First-principles data

* a single C adatom on Rh(111): GGA-PBEsol (remark: the same calculation in r2SCAN+rVV10 missed its lab check on barriers) surface migration energy by the hopping mechanism, easiest direction 0.738 eV